DFT results

Crystal & System & Method & Lattice constant a [Å] & Lattice constant c [Å] \\
\hline
nonpolar layered hexagonal GaN with its layers kept flat and 25% of its cation sites taken by Sc in unbroken chains along c & stress-free, Ga36Sc12N48 cell & r2SCAN+rVV10 & 3.416 & 4.561 \\